Relaxed structures from a DFT study of CH2OH adsorbed on Rh(111) precovered with 1.9 (MeCp) per nm²

They can include metastable forms and reference structures, such as a clean host or a free molecule. Learned potentials proposed many of the starting structures, and made any amorphous part.

A slab (C19H24ORh100), relaxed in rev-vdW-DF2 with the first 50 atoms held:
144
Lattice="13.4753 0 0 -6.7377 11.67 0 0 0 25" pbc="T T F"
Rh 0 1.556 6
Rh 2.695 1.556 6
Rh 5.39 1.556 6
Rh 8.085 1.556 6
Rh 10.78 1.556 6
Rh -1.347 3.89 6
Rh 1.348 3.89 6
Rh 4.043 3.89 6
Rh 6.738 3.89 6
Rh 9.433 3.89 6
Rh -2.695 6.224 6
Rh 0 6.224 6
Rh 2.695 6.224 6
Rh 5.39 6.224 6
Rh 8.085 6.224 6
Rh -4.043 8.558 6
Rh -1.347 8.558 6
Rh 1.348 8.558 6
Rh 4.043 8.558 6
Rh 6.738 8.558 6
Rh -5.39 10.892 6
Rh -2.695 10.892 6
Rh 0 10.892 6
Rh 2.695 10.892 6
Rh 5.39 10.892 6
Rh 1.348 0.778 8.2
Rh 4.043 0.778 8.2
Rh 6.738 0.778 8.2
Rh 9.433 0.778 8.2
Rh 12.128 0.778 8.2
Rh 0 3.112 8.2
Rh 2.695 3.112 8.2
Rh 5.39 3.112 8.2
Rh 8.085 3.112 8.2
Rh 10.78 3.112 8.2
Rh -1.347 5.446 8.2
Rh 1.348 5.446 8.2
Rh 4.043 5.446 8.2
Rh 6.738 5.446 8.2
Rh 9.433 5.446 8.2
Rh -2.695 7.78 8.2
Rh 0 7.78 8.2
Rh 2.695 7.78 8.2
Rh 5.39 7.78 8.2
Rh 8.085 7.78 8.2
Rh -4.043 10.114 8.2
Rh -1.347 10.114 8.2
Rh 1.348 10.114 8.2
Rh 4.043 10.114 8.2
Rh 6.738 10.114 8.2
Rh 6.742 11.659 10.349
Rh 2.699 0.001 10.376
Rh 8.077 0.006 10.378
Rh 10.775 0.012 10.367
Rh 1.35 2.327 10.358
Rh 4.035 2.334 10.368
Rh 6.751 2.319 10.378
Rh 9.432 2.333 10.376
Rh 12.116 2.328 10.372
Rh -2.699 4.672 10.367
Rh 0.009 4.659 10.381
Rh 2.696 4.672 10.369
Rh 5.396 4.672 10.366
Rh 8.095 4.667 10.36
Rh -4.044 7.017 10.371
Rh -1.345 7.02 10.382
Rh 1.357 7.003 10.36
Rh 4.044 7.003 10.372
Rh 6.726 6.996 10.374
Rh -5.384 9.325 10.382
Rh -2.696 9.339 10.375
Rh -0.008 9.33 10.382
Rh 2.712 9.338 10.384
Rh 5.378 9.331 10.375
Rh -1.356 11.666 10.356
Rh -0.011 1.535 12.505
Rh 5.384 1.549 12.516
Rh -1.327 3.908 12.512
Rh 4.063 3.874 12.49
Rh 6.733 3.899 12.496
Rh -2.701 6.202 12.506
Rh 0.003 6.224 12.513
Rh 8.089 6.217 12.511
Rh 1.327 8.564 12.506
Rh 6.744 8.573 12.509
Rh -5.421 10.915 12.511
Rh 0.004 10.906 12.511
Rh 2.694 10.884 12.505
Rh 5.395 10.902 12.514
Rh 1.351 3.889 12.565
Rh 9.427 3.908 12.619
Rh 2.68 6.235 12.598
Rh -2.697 10.916 12.587
Rh 2.69 1.591 12.669
Rh 8.065 1.56 12.742
Rh 10.798 1.564 12.696
Rh 5.401 6.212 12.678
Rh -4.062 8.558 12.701
Rh -1.345 8.554 12.74
Rh 4.034 8.572 12.748
C 9.424 3.306 14.648
C 3.18 6.508 14.636
C -2.727 10.393 14.629
C 8.75 1.034 14.748
C 10.226 1.069 14.727
C 2.472 2.1 14.651
C 10.628 2.449 14.693
C 4.508 5.866 14.667
C 5.526 6.883 14.717
C -3.465 8.14 14.738
C -3.91 9.506 14.682
C -1.551 9.501 14.716
C 8.257 2.388 14.76
H 0.674 2.925 14.756
O 1.6 3.257 14.812
C 3.421 7.971 14.765
C -1.98 8.127 14.791
C 4.844 8.192 14.75
H 4.644 4.841 15.018
H -4.882 9.851 15.039
H 10.84 0.259 15.123
H 3.441 2.4 15.078
H 11.585 2.818 15.064
H 6.642 3.787 15.091
H 6.53 6.74 15.121
H 1.437 8.791 15.054
H -0.595 9.854 15.109
H 8.192 0.192 15.163
H 2.046 1.241 15.196
H 9.412 4.245 15.218
H -1.594 6.041 15.221
H 2.35 6.043 15.184
H -4.05 7.317 15.157
H 5.32 9.083 15.168
H -2.728 11.343 15.176
H 6.201 2.08 15.367
H -0.17 7.09 15.389
C 7.009 2.819 15.477
C -1.258 7.041 15.542
C 2.448 8.851 15.496
H 2.763 9.903 15.475
H 7.227 2.949 16.554
H -1.46 7.139 16.626
H 2.373 8.526 16.552

A slab (C19H24ORh100), relaxed in rev-vdW-DF2 with the first 50 atoms held:
144
Lattice="13.4753 0 0 -6.7377 11.67 0 0 0 25" pbc="T T F"
Rh 0 1.556 6
Rh 2.695 1.556 6
Rh 5.39 1.556 6
Rh 8.085 1.556 6
Rh 10.78 1.556 6
Rh -1.347 3.89 6
Rh 1.348 3.89 6
Rh 4.043 3.89 6
Rh 6.738 3.89 6
Rh 9.433 3.89 6
Rh -2.695 6.224 6
Rh 0 6.224 6
Rh 2.695 6.224 6
Rh 5.39 6.224 6
Rh 8.085 6.224 6
Rh -4.043 8.558 6
Rh -1.347 8.558 6
Rh 1.348 8.558 6
Rh 4.043 8.558 6
Rh 6.738 8.558 6
Rh -5.39 10.892 6
Rh -2.695 10.892 6
Rh 0 10.892 6
Rh 2.695 10.892 6
Rh 5.39 10.892 6
Rh 1.348 0.778 8.2
Rh 4.043 0.778 8.2
Rh 6.738 0.778 8.2
Rh 9.433 0.778 8.2
Rh 12.128 0.778 8.2
Rh 0 3.112 8.2
Rh 2.695 3.112 8.2
Rh 5.39 3.112 8.2
Rh 8.085 3.112 8.2
Rh 10.78 3.112 8.2
Rh -1.347 5.446 8.2
Rh 1.348 5.446 8.2
Rh 4.043 5.446 8.2
Rh 6.738 5.446 8.2
Rh 9.433 5.446 8.2
Rh -2.695 7.78 8.2
Rh 0 7.78 8.2
Rh 2.695 7.78 8.2
Rh 5.39 7.78 8.2
Rh 8.085 7.78 8.2
Rh -4.043 10.114 8.2
Rh -1.347 10.114 8.2
Rh 1.348 10.114 8.2
Rh 4.043 10.114 8.2
Rh 6.738 10.114 8.2
Rh -6.733 11.659 10.343
Rh 2.7 -0.001 10.378
Rh 8.074 0.009 10.378
Rh 10.775 0.008 10.359
Rh 1.35 2.328 10.361
Rh 4.036 2.336 10.37
Rh 6.744 2.328 10.373
Rh 9.429 2.337 10.377
Rh 12.117 2.334 10.363
Rh 0.008 4.661 10.374
Rh 2.692 4.679 10.383
Rh 5.397 4.676 10.377
Rh 8.099 4.668 10.37
Rh 10.761 4.67 10.383
Rh -4.044 7.018 10.372
Rh -1.346 7.013 10.375
Rh 1.361 6.997 10.365
Rh 4.045 7 10.37
Rh 6.729 6.993 10.374
Rh -5.376 9.324 10.381
Rh -2.695 9.338 10.378
Rh -0.003 9.328 10.377
Rh 2.703 9.338 10.365
Rh 5.385 9.331 10.367
Rh -1.357 11.666 10.359
Rh -0.026 1.533 12.502
Rh 5.379 1.55 12.516
Rh -1.33 3.904 12.507
Rh 4.062 3.875 12.495
Rh 6.733 3.9 12.503
Rh -2.699 6.217 12.508
Rh 0.001 6.217 12.509
Rh 8.089 6.231 12.514
Rh 1.334 8.562 12.505
Rh 6.753 8.569 12.508
Rh -5.421 10.916 12.504
Rh 0.009 10.9 12.508
Rh 2.697 10.873 12.505
Rh 5.387 10.902 12.514
Rh 10.791 1.557 12.616
Rh 1.337 3.879 12.564
Rh 4.052 8.583 12.613
Rh -2.703 10.913 12.602
Rh 8.069 1.542 12.691
Rh 2.692 1.585 12.662
Rh 9.447 3.903 12.743
Rh 2.683 6.231 12.688
Rh 5.408 6.229 12.7
Rh -4.058 8.569 12.748
Rh -1.336 8.558 12.688
C 10.25 1.837 14.648
C -2.685 10.34 14.641
C 8.897 1.237 14.686
C 2.475 2.063 14.653
C 7.916 2.288 14.719
H 0.604 2.698 14.684
C 8.638 3.575 14.747
C 3.275 5.809 14.724
C 4.752 5.763 14.724
C 5.236 7.117 14.686
C 2.883 7.19 14.679
C -1.889 8.101 14.725
C 4.085 8.06 14.662
C -1.483 9.48 14.679
O 1.489 3.112 14.84
C 10.054 3.309 14.764
C -3.366 8.072 14.756
C -3.854 9.428 14.763
H -0.516 9.846 15.031
H -5.551 10.767 15.021
H 8.718 0.224 15.051
H 6.902 2.177 15.108
H 3.417 2.468 15.054
H -1.408 4.078 15.051
H 5.308 4.918 15.134
H 2.658 5.008 15.131
H -1.279 7.288 15.124
H 6.208 7.42 15.081
H 1.923 7.559 15.051
H 2.167 1.164 15.209
H 11.06 1.365 15.218
H 8.192 4.481 15.163
H -3.924 7.235 15.181
H -2.685 11.281 15.205
H 3.221 9.895 15.416
H 4.997 9.907 15.351
C 11.055 4.163 15.489
H -2.701 5.224 15.464
H 7.606 9.079 15.467
C -5.102 9.864 15.477
C 4.119 9.276 15.562
H 11.121 3.84 16.545
H -4.86 10.106 16.53
H 4.157 8.967 16.625

A slab (C19H24ORh100), relaxed in rev-vdW-DF2 with the first 50 atoms held:
144
Lattice="13.4753 0 0 -6.7377 11.67 0 0 0 25" pbc="T T F"
Rh 0 1.556 6
Rh 2.695 1.556 6
Rh 5.39 1.556 6
Rh 8.085 1.556 6
Rh 10.78 1.556 6
Rh -1.347 3.89 6
Rh 1.348 3.89 6
Rh 4.043 3.89 6
Rh 6.738 3.89 6
Rh 9.433 3.89 6
Rh -2.695 6.224 6
Rh 0 6.224 6
Rh 2.695 6.224 6
Rh 5.39 6.224 6
Rh 8.085 6.224 6
Rh -4.043 8.558 6
Rh -1.347 8.558 6
Rh 1.348 8.558 6
Rh 4.043 8.558 6
Rh 6.738 8.558 6
Rh -5.39 10.892 6
Rh -2.695 10.892 6
Rh 0 10.892 6
Rh 2.695 10.892 6
Rh 5.39 10.892 6
Rh 1.348 0.778 8.2
Rh 4.043 0.778 8.2
Rh 6.738 0.778 8.2
Rh 9.433 0.778 8.2
Rh 12.128 0.778 8.2
Rh 0 3.112 8.2
Rh 2.695 3.112 8.2
Rh 5.39 3.112 8.2
Rh 8.085 3.112 8.2
Rh 10.78 3.112 8.2
Rh -1.347 5.446 8.2
Rh 1.348 5.446 8.2
Rh 4.043 5.446 8.2
Rh 6.738 5.446 8.2
Rh 9.433 5.446 8.2
Rh -2.695 7.78 8.2
Rh 0 7.78 8.2
Rh 2.695 7.78 8.2
Rh 5.39 7.78 8.2
Rh 8.085 7.78 8.2
Rh -4.043 10.114 8.2
Rh -1.347 10.114 8.2
Rh 1.348 10.114 8.2
Rh 4.043 10.114 8.2
Rh 6.738 10.114 8.2
Rh 5.391 0.001 10.344
Rh 6.732 11.665 10.341
Rh 2.695 0.009 10.362
Rh 8.087 0.015 10.376
Rh 10.776 0.018 10.37
Rh 1.347 2.333 10.36
Rh 4.034 2.341 10.371
Rh 6.749 2.328 10.375
Rh 9.434 2.337 10.375
Rh 12.114 2.339 10.383
Rh -2.699 4.675 10.393
Rh 0.004 4.668 10.393
Rh 2.691 4.675 10.37
Rh 5.397 4.677 10.377
Rh 8.096 4.665 10.357
Rh -4.026 6.992 10.37
Rh -1.345 7.001 10.377
Rh 1.349 6.996 10.376
Rh 4.044 7.001 10.371
Rh 6.727 6.992 10.38
Rh -5.387 9.331 10.361
Rh -2.676 9.329 10.374
Rh -0.004 9.328 10.379
Rh 2.701 9.334 10.38
Rh 5.371 9.33 10.374
Rh -0.01 1.524 12.509
Rh 5.379 1.543 12.519
Rh -1.328 3.872 12.505
Rh 4.066 3.875 12.497
Rh 6.728 3.895 12.505
Rh 8.09 6.22 12.506
Rh -4.071 8.58 12.5
Rh 1.346 8.597 12.5
Rh 6.765 8.591 12.506
Rh -5.391 10.904 12.518
Rh -2.704 10.922 12.514
Rh -0.025 10.908 12.513
Rh 2.699 10.881 12.503
Rh 5.407 10.903 12.516
Rh 1.36 3.876 12.562
Rh 9.418 3.894 12.596
Rh 0.004 6.233 12.585
Rh 2.704 6.219 12.577
Rh 8.054 1.542 12.729
Rh 10.783 1.546 12.724
Rh 2.693 1.577 12.677
Rh -2.705 6.237 12.706
Rh 5.42 6.223 12.72
Rh -1.352 8.596 12.73
Rh 4.05 8.571 12.712
C 9.41 3.349 14.635
C -0.446 6.522 14.626
C 3.169 6.451 14.622
C 10.098 1.076 14.748
C 2.488 2.105 14.655
C 10.573 2.432 14.707
C 8.217 2.482 14.706
H 0.658 2.848 14.72
C -1.804 5.948 14.685
C 4.531 5.886 14.697
C -2.766 7.015 14.739
C 3.338 7.919 14.693
C -0.628 7.988 14.706
C 4.741 8.226 14.742
C 8.614 1.099 14.785
O 1.565 3.226 14.81
C 5.499 6.948 14.778
C -2.032 8.304 14.786
H 3.446 2.453 15.067
H 11.541 2.74 15.107
H 7.255 2.847 15.075
H -1.981 4.946 15.071
H 4.717 4.877 15.076
H 2.557 8.58 15.072
H 0.148 8.651 15.094
H 10.665 0.242 15.168
H 2.106 1.233 15.209
H 9.415 4.29 15.198
H 0.36 6.037 15.186
H 2.361 5.952 15.165
H -3.766 6.92 15.165
H 7.496 7.65 15.22
H 5.16 9.142 15.167
H -3.625 9.713 15.207
H 1.372 10.705 15.188
H 7.291 5.88 15.347
H 6.758 0.177 15.395
H -1.987 10.388 15.373
C 7.842 0.047 15.532
C 6.801 6.85 15.524
C -2.596 9.485 15.529
H 8.067 0.114 16.613
H 6.617 6.952 16.61
H -2.617 9.264 16.613

A slab (C19H24ORh100), relaxed in rev-vdW-DF2 with the first 50 atoms held:
144
Lattice="13.4753 0 0 -6.7377 11.67 0 0 0 25" pbc="T T F"
Rh 0 1.556 6
Rh 2.695 1.556 6
Rh 5.39 1.556 6
Rh 8.085 1.556 6
Rh 10.78 1.556 6
Rh -1.347 3.89 6
Rh 1.348 3.89 6
Rh 4.043 3.89 6
Rh 6.738 3.89 6
Rh 9.433 3.89 6
Rh -2.695 6.224 6
Rh 0 6.224 6
Rh 2.695 6.224 6
Rh 5.39 6.224 6
Rh 8.085 6.224 6
Rh -4.043 8.558 6
Rh -1.347 8.558 6
Rh 1.348 8.558 6
Rh 4.043 8.558 6
Rh 6.738 8.558 6
Rh -5.39 10.892 6
Rh -2.695 10.892 6
Rh 0 10.892 6
Rh 2.695 10.892 6
Rh 5.39 10.892 6
Rh 1.348 0.778 8.2
Rh 4.043 0.778 8.2
Rh 6.738 0.778 8.2
Rh 9.433 0.778 8.2
Rh 12.128 0.778 8.2
Rh 0 3.112 8.2
Rh 2.695 3.112 8.2
Rh 5.39 3.112 8.2
Rh 8.085 3.112 8.2
Rh 10.78 3.112 8.2
Rh -1.347 5.446 8.2
Rh 1.348 5.446 8.2
Rh 4.043 5.446 8.2
Rh 6.738 5.446 8.2
Rh 9.433 5.446 8.2
Rh -2.695 7.78 8.2
Rh 0 7.78 8.2
Rh 2.695 7.78 8.2
Rh 5.39 7.78 8.2
Rh 8.085 7.78 8.2
Rh -4.043 10.114 8.2
Rh -1.347 10.114 8.2
Rh 1.348 10.114 8.2
Rh 4.043 10.114 8.2
Rh 6.738 10.114 8.2
Rh -6.732 11.658 10.347
Rh 2.7 0 10.375
Rh 8.082 0.005 10.367
Rh 10.779 0.018 10.374
Rh 1.35 2.326 10.36
Rh 4.036 2.337 10.373
Rh 6.741 2.331 10.366
Rh 9.434 2.336 10.376
Rh 12.114 2.33 10.372
Rh 0.003 4.66 10.377
Rh 2.694 4.675 10.375
Rh 5.395 4.673 10.372
Rh 8.099 4.669 10.366
Rh 10.768 4.672 10.375
Rh -4.044 7.018 10.369
Rh -1.347 7.015 10.376
Rh 1.359 6.997 10.365
Rh 4.045 6.999 10.374
Rh 6.721 6.991 10.378
Rh -5.38 9.327 10.372
Rh -2.693 9.339 10.377
Rh -0.008 9.326 10.383
Rh 2.699 9.337 10.363
Rh 5.382 9.33 10.367
Rh -1.356 11.666 10.361
Rh -0.018 1.528 12.5
Rh 5.39 1.56 12.521
Rh -1.329 3.902 12.512
Rh 1.334 3.877 12.55
Rh 4.057 3.875 12.499
Rh 6.73 3.902 12.502
Rh -2.693 6.22 12.505
Rh -0.005 6.219 12.514
Rh 8.083 6.227 12.508
Rh 1.335 8.56 12.502
Rh 6.747 8.574 12.505
Rh -5.417 10.912 12.507
Rh 0.017 10.913 12.505
Rh 2.698 10.871 12.502
Rh 5.396 10.896 12.518
Rh 8.07 1.55 12.618
Rh 4.052 8.573 12.624
Rh -2.686 10.915 12.599
Rh 10.779 1.546 12.748
Rh 2.691 1.58 12.657
Rh 9.429 3.912 12.689
Rh 2.676 6.223 12.674
Rh 5.406 6.232 12.731
Rh -4.055 8.562 12.694
Rh -1.329 8.571 12.737
C 8.559 1.882 14.647
C 4.042 7.952 14.649
C -2.692 10.342 14.637
C 2.466 1.94 14.675
H 0.63 2.649 14.659
C 8.72 3.353 14.681
C 10.123 3.671 14.723
C 3.228 5.72 14.708
C 4.702 5.676 14.734
C 2.835 7.101 14.68
C -3.467 8.098 14.725
C -3.888 9.474 14.681
C 9.926 1.309 14.767
C 10.869 2.397 14.76
C 5.203 7.026 14.758
C -1.991 8.081 14.753
C -1.516 9.44 14.756
O 1.516 2.993 14.93
H 7.93 4.015 15.041
H 1.87 7.461 15.041
H -4.851 9.836 15.047
H 0.102 10.854 15.036
H 3.421 2.28 15.104
H 10.541 4.598 15.12
H 5.248 4.822 15.142
H 2.605 4.909 15.085
H -4.062 7.28 15.132
H 6.844 8.395 15.094
H 2.786 10.87 15.053
H 2.13 1.004 15.153
H 7.741 1.424 15.217
H 11.864 2.323 15.203
H -1.427 7.243 15.171
H 4.062 8.883 15.23
H -2.686 11.283 15.202
H 7.234 6.682 15.41
H 0.534 9.167 15.41
H 4.466 11.355 15.407
C 10.154 0.005 15.476
C 6.445 7.444 15.49
C -0.277 9.907 15.464
H 9.883 0.113 16.544
H -0.512 10.095 16.53
H 6.211 7.597 16.561
